AlN, silicon–lithium complex (Si_Al–Li_Al), charge 0, spin 1/2, about C1 symmetry, nucleus: N with 4 Al at 1.89 to 1.90 Å, 2.88 Å from the atom with the most spin by hybrid DFT (HSE06) -> principal component of A(¹⁴N) with the smallest absolute value 1.23 MHz, ¹⁴N principal hyperfine coupling constant (middle by magnitude) 1.27 MHz, ¹⁴N hyperfine A-tensor eigenvalue with the largest absolute value 8.65 MHz, core-polarization correction to the ¹⁴N Fermi-contact hyperfine coupling -2.29 MHz
beta-Ga2O3 (C2/m), sulfur–nitrogen complex (S_O–N_O), charge 0, spin 1/2, on the O site with 3 Ga at a mean 1.91 Å and the O site with 3 Ga at a mean 1.87 Å, about C1 symmetry, nucleus: N with 3 Ga at 1.86 to 1.94 Å, part of the defect and with the most spin by hybrid DFT (HSE06) (remark: this charge is never the stable one) -> principal component of A(¹⁴N) with the smallest absolute value -7.49 MHz, ¹⁴N principal hyperfine coupling constant (middle by magnitude) -7.57 MHz, ¹⁴N hyperfine A-tensor eigenvalue with the largest absolute value 115 MHz, core-polarization correction to the ¹⁴N Fermi-contact hyperfine coupling -41.5 MHz
cubic BN, silicon–magnesium complex (Si_B–Mg_B), charge +1, spin 1/2, about Cs symmetry, nucleus: N with 4 B at 1.56 to 1.57 Å, 2.31 Å from the atom with the most spin, mean of 2 alike by hybrid DFT (HSE06) -> principal component of A(¹⁴N) with the smallest absolute value 0.86 MHz, ¹⁴N principal hyperfine coupling constant (middle by magnitude) 0.94 MHz, ¹⁴N hyperfine A-tensor eigenvalue with the largest absolute value 15.7 MHz, core-polarization correction to the ¹⁴N Fermi-contact hyperfine coupling -4.78 MHz
β-Si3N4, silicon–magnesium complex (Si_N–Mg_Si), charge 0, spin 1/2, on the N site with 3 Si at a mean 1.73 Å, about Cs symmetry, nucleus: N with 3 Si at 1.75 to 1.87 Å and 1 Mg at 2.18 Å, 3.17 Å from the atom with the most spin by hybrid DFT (HSE06) -> principal component of A(¹⁴N) with the smallest absolute value 5.60 MHz, ¹⁴N principal hyperfine coupling constant (middle by magnitude) 5.66 MHz, ¹⁴N hyperfine A-tensor eigenvalue with the largest absolute value 7.35 MHz, core-polarization correction to the ¹⁴N Fermi-contact hyperfine coupling -0.33 MHz